Relaxed structures from a DFT study of Mg on Si's site at the perfect screw dislocation in Si (Fd-3m)

They can include metastable forms and reference structures, such as a clean host or a free molecule. Learned potentials proposed many of the starting structures, and made any amorphous part.

The defect in the dipole's cell (MgSi575, charge +1, net moment 1 μB), relaxed in r2SCAN:
576
Lattice="20.3435 -18.8596 1.9249 19.8426 18.8596 -1.9245 0 0 15.3992" pbc="T T T"
Si 28.892 9.819 -0.946
Si 13.282 8.963 -0.693
Si 26.657 9.082 -0.721
Si 13.279 6.606 -0.629
Si 24.409 13.01 -0.565
Si 17.765 5.875 -0.461
Si 24.44 5.932 -0.525
Si 19.973 9.039 -0.486
Si 15.501 9.768 -0.549
Si 22.194 9.845 -0.527
Si 15.497 12.126 -0.509
Si 22.186 12.203 -0.474
Si 19.983 6.682 -0.448
Si 17.715 12.932 -0.433
Si 17.794 3.521 -0.324
Si 17.682 15.286 -0.292
Si 19.898 16.105 -0.277
Si 15.737 0.363 -0.036
Si 39.039 0.378 0.033
Si 19.843 18.456 -0.028
Si 5.593 0.437 0.084
Si 28.795 0.519 0.307
Si 13.507 -2.812 0.354
Si 26.763 -2.705 0.388
Si 5.486 2.781 0.357
Si 34.524 3.471 0.405
Si 32.305 2.649 0.532
Si 11.321 -3.7 0.643
Si 7.718 3.503 0.604
Si 11.308 -6.019 0.72
Si 7.71 5.877 0.695
Si 29.112 -6.74 0.783
Si 30.02 6.674 0.861
Si 30.025 9.033 0.931
Si 9.925 6.645 1.04
Si 9.924 9.008 0.954
Si 9.056 -6.682 1.05
Si 31.332 -6.005 1.15
Si 31.186 -3.69 1.127
Si 27.769 6.009 1.182
Si 12.156 9.761 1.189
Si 12.205 2.675 1.343
Si 27.758 3.688 1.257
Si 14.411 5.843 1.342
Si 25.545 9.854 1.25
Si 25.543 12.217 1.31
Si 6.759 -2.666 1.383
Si 16.633 6.644 1.439
Si 23.326 6.71 1.411
Si 16.625 9.001 1.393
Si 23.318 9.067 1.381
Si 18.845 9.806 1.438
Si 14.376 12.912 1.404
Si 4.539 -3.487 1.509
Si 25.572 2.8 1.529
Si 14.426 3.484 1.487
Si 21.107 5.904 1.484
Si 18.834 12.161 1.486
Si 21.052 12.968 1.475
Si 33.411 -2.82 1.623
Si 10.285 -0.55 1.6
Si 18.92 2.736 1.634
Si 21.131 3.548 1.613
Si 21.019 15.321 1.617
Si 25.507 0.443 1.837
Si 33.403 -0.464 1.872
Si 16.785 -0.431 1.947
Si 23.345 -0.38 1.904
Si 2.192 0.415 1.915
Si 12.405 0.352 1.877
Si 18.992 0.385 1.896
Si 6.673 -0.342 2.03
Si 35.655 0.344 1.951
Si 19.15 -16.128 2.193
Si 21.363 -15.315 2.207
Si 21.292 -3.54 2.189
Si 16.837 -2.784 2.175
Si 23.512 -2.723 2.22
Si 21.343 -12.96 2.332
Si 19.092 -6.701 2.327
Si 21.313 -5.894 2.33
Si 14.624 -3.588 2.284
Si 27.924 -3.583 2.278
Si 35.644 2.698 2.284
Si 4.363 3.574 2.283
Si 16.883 -12.22 2.377
Si 23.562 -12.162 2.401
Si 16.877 -9.861 2.423
Si 23.557 -9.806 2.425
Si 19.1 -9.058 2.374
Si 14.635 -5.942 2.416
Si 14.659 -13.024 2.474
Si 25.766 -6.662 2.47
Si 10.154 -2.773 2.51
Si 12.416 -9.087 2.627
Si 25.778 -9.01 2.555
Si 12.419 -6.739 2.631
Si 28.005 -5.902 2.639
Si 31.166 3.483 2.582
Si 8.814 2.864 2.65
Si 31.159 5.851 2.712
Si 8.709 0.559 2.929
Si 28.824 0.561 2.877
Si 28.894 9.831 2.91
Si 7.934 -5.865 3.042
Si 11.06 5.846 3.034
Si 32.504 -6.744 3.11
Si 28.917 2.881 3.102
Si 7.945 -3.497 3.158
Si 11.062 3.479 3.176
Si 13.283 6.633 3.225
Si 26.666 6.719 3.167
Si 13.277 8.996 3.161
Si 26.664 9.076 3.153
Mg 30.134 -2.564 3.298
Si 24.443 5.934 3.333
Si 15.502 9.781 3.301
Si 22.191 9.839 3.32
Si 15.496 12.138 3.341
Si 24.405 13 3.273
Si 17.759 5.869 3.386
Si 19.978 6.677 3.398
Si 19.97 9.034 3.36
Si 22.183 12.196 3.373
Si 17.713 12.942 3.419
Si 34.678 -3.592 3.477
Si 3.387 -2.718 3.491
Si 15.567 2.697 3.467
Si 17.783 3.512 3.52
Si 24.463 3.579 3.455
Si 36.902 -2.782 3.566
Si 22.253 2.768 3.558
Si 17.68 15.298 3.557
Si 19.894 16.109 3.575
Si 26.782 -0.337 3.7
Si 3.238 -0.379 3.829
Si 20.111 -0.402 3.847
Si 36.862 -0.429 3.812
Si 15.607 0.355 3.821
Si 22.302 0.417 3.82
Si 19.827 18.459 3.844
Si 13.382 -0.46 3.924
Si 5.405 0.435 3.901
Si 32.504 0.406 3.943
Si 39.073 0.385 3.85
Si 22.495 -16.094 4.104
Si 18.024 -15.352 4.15
Si 17.961 -3.569 4.112
Si 20.175 -2.753 4.084
Si 17.979 -5.923 4.245
Si 24.725 -3.495 4.171
Si 13.492 -2.804 4.202
Si 27.004 -2.67 4.241
Si 5.474 2.794 4.208
Si 18.006 -12.991 4.281
Si 24.692 -12.931 4.329
Si 20.228 -12.183 4.266
Si 20.224 -9.823 4.301
Si 22.45 -9.019 4.337
Si 15.759 -6.724 4.327
Si 22.449 -6.658 4.276
Si 34.543 3.52 4.272
Si 13.545 -12.237 4.445
Si 15.762 -9.08 4.363
Si 24.681 -5.853 4.364
Si 32.328 2.732 4.432
Si 26.916 -12.146 4.496
Si 13.542 -9.884 4.505
Si 26.919 -9.788 4.501
Si 11.258 -3.525 4.457
Si 30.373 -0.267 4.465
Si 7.659 3.685 4.488
Si 11.266 -5.899 4.556
Si 7.673 6.005 4.558
Si 29.149 -9.02 4.739
Si 29.16 -6.649 4.654
Si 30.025 6.655 4.703
Si 9.933 9.035 4.799
Si 30.022 9.019 4.773
Si 9.05 -6.665 4.908
Si 9.924 6.673 4.88
Si 31.404 -5.938 4.997
Si 27.809 5.888 5.045
Si 27.822 3.513 5.149
Si 12.159 9.791 5.054
Si 25.53 9.875 5.096
Si 31.561 -3.608 5.208
Si 6.768 -2.697 5.202
Si 12.215 2.646 5.219
Si 14.41 5.83 5.187
Si 16.626 8.999 5.24
Si 23.312 9.069 5.231
Si 25.527 12.228 5.163
Si 4.545 -3.503 5.346
Si 14.434 3.467 5.339
Si 21.099 5.907 5.332
Si 16.632 6.64 5.288
Si 23.317 6.711 5.26
Si 18.848 9.805 5.286
Si 18.84 12.163 5.332
Si 14.383 12.923 5.263
Si 21.059 12.972 5.323
Si 8.689 0.53 5.449
Si 25.593 2.782 5.376
Si 33.698 -2.775 5.471
Si 18.911 2.737 5.477
Si 21.123 3.552 5.457
Si 21.031 15.328 5.462
Si 6.57 -0.373 5.734
Si 16.783 -0.435 5.747
Si 23.48 -0.374 5.744
Si 18.972 0.385 5.718
Si 25.705 0.436 5.654
Si 33.687 -0.414 5.761
Si 2.193 0.414 5.813
Si 35.848 0.388 5.806
Si 12.301 0.321 5.87
Si 19.165 -16.123 6.035
Si 21.33 -3.53 6.023
Si 16.83 -2.785 6.012
Si 21.378 -15.314 6.05
Si 14.619 -3.594 6.126
Si 23.564 -2.718 6.056
Si 35.692 2.727 6.129
Si 4.359 3.572 6.138
Si 21.357 -12.957 6.178
Si 16.896 -12.198 6.231
Si 23.577 -12.154 6.25
Si 19.109 -9.044 6.226
Si 19.103 -6.689 6.177
Si 21.325 -5.884 6.179
Si 14.676 -12.989 6.337
Si 16.887 -9.843 6.274
Si 23.572 -9.797 6.276
Si 25.801 -6.648 6.333
Si 14.634 -5.948 6.255
Si 12.41 -9.086 6.449
Si 25.8 -9.013 6.403
Si 12.41 -6.73 6.432
Si 28.072 -3.494 6.355
Si 8.822 2.753 6.354
Si 28.027 -5.859 6.516
Si 10.16 -2.883 6.503
Si 31.136 3.497 6.469
Si 31.142 5.864 6.574
Si 10.266 -0.578 6.777
Si 28.891 9.818 6.752
Si 7.915 -5.861 6.9
Si 30.388 -0.525 6.861
Si 11.043 5.845 6.871
Si 32.5 -6.704 6.985
Si 7.911 -3.496 7.037
Si 30.296 -2.849 6.976
Si 11.03 3.477 6.995
Si 26.655 6.729 6.968
Si 13.284 8.968 6.997
Si 26.656 9.078 6.974
Si 28.925 2.772 7.104
Si 13.279 6.61 7.064
Si 24.406 13.009 7.136
Si 17.765 5.877 7.238
Si 24.442 5.925 7.17
Si 19.971 9.04 7.213
Si 15.503 9.771 7.151
Si 22.193 9.846 7.173
Si 15.501 12.129 7.19
Si 22.183 12.204 7.228
Si 3.407 -2.721 7.333
Si 15.584 2.703 7.324
Si 24.458 3.569 7.294
Si 19.983 6.683 7.251
Si 17.72 12.934 7.269
Si 34.769 -3.585 7.378
Si 22.245 2.764 7.394
Si 17.793 3.521 7.373
Si 17.721 15.287 7.426
Si 19.923 16.106 7.434
Si 36.959 -2.773 7.457
Si 22.293 0.41 7.618
Si 13.571 -0.455 7.74
Si 3.367 -0.378 7.686
Si 20.087 -0.403 7.668
Si 26.679 -0.363 7.706
Si 36.887 -0.423 7.715
Si 15.736 0.362 7.661
Si 32.441 0.36 7.654
Si 39.073 0.394 7.729
Si 19.854 18.457 7.675
Si 5.593 0.438 7.782
Si 17.96 -3.564 7.949
Si 20.177 -2.754 7.914
Si 22.489 -16.092 7.964
Si 18.056 -15.325 7.997
Si 13.504 -2.813 8.05
Si 18.024 -12.973 8.129
Si 20.241 -12.174 8.111
Si 20.23 -9.819 8.148
Si 22.445 -6.662 8.127
Si 17.972 -5.919 8.092
Si 24.665 -3.504 8.053
Si 28.768 0.576 8.084
Si 5.486 2.782 8.055
Si 34.541 3.492 8.111
Si 24.692 -12.932 8.187
Si 15.758 -9.076 8.214
Si 22.451 -9.018 8.184
Si 15.751 -6.72 8.177
Si 24.667 -5.861 8.213
Si 26.886 -2.692 8.176
Si 13.532 -12.219 8.301
Si 11.318 -3.702 8.34
Si 32.324 2.682 8.253
Si 7.718 3.503 8.301
Si 26.907 -12.132 8.393
Si 13.528 -9.856 8.354
Si 26.912 -9.781 8.378
Si 11.307 -6.02 8.418
Si 7.711 5.877 8.391
Si 29.152 -6.671 8.512
Si 29.147 -9.035 8.597
Si 30.017 6.68 8.562
Si 9.925 9.007 8.649
Si 30.024 9.037 8.63
Si 9.054 -6.684 8.748
Si 9.925 6.644 8.736
Si 31.363 -5.898 8.877
Si 27.764 6.018 8.884
Si 12.16 9.749 8.882
Si 25.546 9.851 8.948
Si 31.365 -3.525 9.002
Si 12.205 2.674 9.039
Si 27.754 3.702 8.965
Si 14.411 5.839 9.034
Si 25.543 12.215 9.009
Si 6.754 -2.667 9.084
Si 16.631 6.643 9.138
Si 23.326 6.707 9.106
Si 16.623 9.001 9.094
Si 23.318 9.065 9.078
Si 18.843 9.805 9.14
Si 14.374 12.909 9.105
Si 4.532 -3.488 9.212
Si 25.571 2.799 9.229
Si 14.426 3.481 9.183
Si 21.107 5.902 9.181
Si 18.829 12.161 9.191
Si 21.048 12.967 9.179
Si 33.591 -2.794 9.272
Si 10.284 -0.552 9.299
Si 18.919 2.735 9.33
Si 21.131 3.545 9.308
Si 21.017 15.319 9.336
Si 25.496 0.439 9.532
Si 33.507 -0.451 9.576
Si 16.784 -0.432 9.642
Si 23.333 -0.379 9.603
Si 2.199 0.415 9.617
Si 12.405 0.35 9.575
Si 18.991 0.384 9.59
Si 35.722 0.369 9.647
Si 6.669 -0.344 9.73
Si 19.167 -16.115 9.893
Si 21.376 -15.303 9.906
Si 21.282 -3.541 9.878
Si 16.837 -2.784 9.863
Si 23.49 -2.723 9.907
Si 21.353 -12.949 10.031
Si 19.091 -6.699 10.024
Si 21.309 -5.894 10.026
Si 14.624 -3.588 9.977
Si 35.665 2.713 9.986
Si 4.363 3.569 9.983
Si 16.891 -12.211 10.078
Si 23.57 -12.15 10.1
Si 16.88 -9.855 10.122
Si 23.568 -9.792 10.126
Si 19.102 -9.054 10.072
Si 14.634 -5.942 10.113
Si 14.668 -13.009 10.177
Si 25.79 -6.631 10.184
Si 28.045 -3.494 10.225
Si 10.153 -2.774 10.209
Si 12.416 -9.084 10.327
Si 25.787 -8.987 10.258
Si 12.418 -6.737 10.33
Si 8.812 2.86 10.348
Si 31.157 3.498 10.287
Si 28.025 -5.862 10.367
Si 31.155 5.861 10.413
Si 8.707 0.555 10.629
Si 28.781 0.59 10.562
Si 28.894 9.834 10.609
Si 7.933 -5.866 10.741
Si 11.059 5.836 10.728
Si 32.509 -6.762 10.793
Si 28.905 2.894 10.815
Si 7.944 -3.498 10.857
Si 30.237 -2.758 10.913
Si 11.061 3.472 10.873
Si 13.284 6.617 10.921
Si 26.662 6.724 10.87
Si 13.279 8.976 10.851
Si 26.663 9.08 10.855
Si 24.44 5.936 11.031
Si 15.498 9.776 11.005
Si 22.192 9.836 11.019
Si 15.482 12.134 11.046
Si 24.406 12.998 10.974
Si 17.758 5.866 11.085
Si 19.978 6.674 11.097
Si 19.97 9.031 11.06
Si 22.184 12.194 11.074
Si 17.701 12.938 11.127
Si 34.711 -3.596 11.184
Si 3.385 -2.721 11.202
Si 15.566 2.697 11.166
Si 17.783 3.51 11.219
Si 24.457 3.582 11.151
Si 36.921 -2.785 11.28
Si 22.247 2.77 11.256
Si 17.65 15.292 11.284
Si 19.874 16.104 11.295
Si 26.748 -0.33 11.414
Si 3.235 -0.382 11.534
Si 20.101 -0.401 11.545
Si 36.882 -0.431 11.519
Si 15.608 0.354 11.52
Si 22.29 0.42 11.517
Si 13.383 -0.46 11.622
Si 5.402 0.43 11.604
Si 32.498 0.364 11.598
Si 39.085 0.384 11.556
Si 19.819 18.454 11.556
Si 22.497 -16.096 11.805
Si 17.946 -3.57 11.805
Si 20.153 -2.754 11.769
Si 30.374 -0.542 11.846
Si 18.039 -15.34 11.851
Si 17.973 -5.924 11.942
Si 24.618 -3.496 11.891
Si 13.495 -2.804 11.899
Si 5.47 2.787 11.908
Si 18.012 -12.984 11.982
Si 24.687 -12.938 12.027
Si 20.231 -12.181 11.965
Si 20.221 -9.824 12
Si 22.442 -9.023 12.035
Si 15.756 -6.724 12.025
Si 22.433 -6.665 11.975
Si 26.829 -2.669 11.984
Si 34.523 3.493 11.969
Si 13.543 -12.234 12.146
Si 15.76 -9.08 12.063
Si 24.652 -5.857 12.061
Si 32.301 2.689 12.117
Si 26.91 -12.161 12.194
Si 13.541 -9.882 12.206
Si 26.908 -9.807 12.198
Si 11.261 -3.525 12.155
Si 7.656 3.673 12.188
Si 11.267 -5.898 12.255
Si 7.666 5.99 12.256
Si 29.136 -9.059 12.442
Si 29.137 -6.702 12.352
Si 30.021 6.661 12.403
Si 9.924 8.997 12.495
Si 30.021 9.023 12.474
Si 9.051 -6.663 12.608
Si 9.92 6.644 12.58
Si 31.385 -6.036 12.695
Si 31.404 -3.718 12.743
Si 27.804 5.898 12.751
Si 12.153 9.738 12.751
Si 25.531 9.876 12.798
Si 6.771 -2.698 12.904
Si 12.215 2.644 12.919
Si 27.811 3.524 12.854
Si 14.41 5.828 12.889
Si 16.626 8.996 12.941
Si 23.313 9.068 12.931
Si 25.53 12.229 12.863
Si 14.435 3.465 13.04
Si 21.099 5.907 13.032
Si 16.632 6.636 12.988
Si 23.316 6.711 12.96
Si 18.847 9.802 12.986
Si 18.838 12.16 13.033
Si 14.352 12.905 12.974
Si 21.058 12.969 13.023
Si 4.549 -3.505 13.05
Si 33.572 -2.814 13.106
Si 25.579 2.797 13.08
Si 8.689 0.527 13.15
Si 18.91 2.736 13.178
Si 21.121 3.552 13.159
Si 21.029 15.326 13.167
Si 33.655 -0.456 13.429
Si 6.57 -0.375 13.436
Si 16.781 -0.434 13.449
Si 23.456 -0.369 13.447
Si 18.97 0.385 13.42
Si 25.679 0.454 13.356
Si 2.186 0.407 13.519
Si 35.82 0.36 13.495
Si 12.302 0.32 13.57
Si 19.167 -16.125 13.737
Si 21.263 -3.536 13.725
Si 16.83 -2.784 13.713
Si 23.466 -2.717 13.748
Si 21.378 -15.318 13.752
Si 14.619 -3.593 13.827
Si 35.674 2.702 13.824
Si 4.353 3.561 13.839
Si 21.353 -12.963 13.879
Si 16.886 -12.211 13.93
Si 23.571 -12.165 13.949
Si 19.099 -9.053 13.925
Si 19.088 -6.698 13.877
Si 21.306 -5.891 13.876
Si 14.664 -13.01 14.035
Si 16.878 -9.854 13.974
Si 23.559 -9.81 13.973
Si 25.771 -6.674 14.02
Si 14.634 -5.947 13.956
Si 27.965 -3.522 13.996
Si 12.41 -9.085 14.149
Si 25.786 -9.034 14.099
Si 12.41 -6.728 14.133
Si 8.822 2.75 14.056
Si 27.992 -5.888 14.199
Si 10.165 -2.884 14.203
Si 31.125 3.486 14.156
Si 31.137 5.856 14.268
Si 30.355 -0.589 14.365
Si 30.199 -2.904 14.541
Si 10.268 -0.579 14.478
Si 7.917 -5.861 14.6
Si 11.043 5.839 14.576
Si 32.494 -6.778 14.664
Si 7.917 -3.497 14.738
Si 11.031 3.472 14.698
Si 26.654 6.734 14.672
Si 28.921 2.753 14.797
Si 3.406 -2.722 15.034
Si 15.584 2.704 15.027
Si 24.453 3.578 15
Si 34.606 -3.603 15.068
Si 22.242 2.769 15.099
Si 36.848 -2.789 15.164
Si 32.379 0.317 15.295
Si 22.288 0.416 15.326
Si 13.572 -0.453 15.442
Si 3.367 -0.379 15.389
Si 20.083 -0.402 15.375
Si 26.663 -0.356 15.396
Si 36.839 -0.438 15.421
Si 20.161 -2.753 15.63
Si 22.483 -16.1 15.667
Si 18.041 -15.341 15.694
Si 17.948 -3.564 15.661
Si 24.569 -3.531 15.712
Si 18.013 -12.988 15.828
Si 20.231 -12.186 15.811
Si 20.219 -9.831 15.848
Si 22.423 -6.678 15.822
Si 17.969 -5.92 15.795
Si 24.682 -12.946 15.887
Si 15.755 -9.08 15.915
Si 22.439 -9.032 15.882
Si 15.749 -6.723 15.879
Si 24.643 -5.882 15.901
Si 13.527 -12.227 15.998
Si 26.897 -12.155 16.092
Si 13.526 -9.862 16.054
Si 26.892 -9.811 16.073
Si 29.128 -9.087 16.29
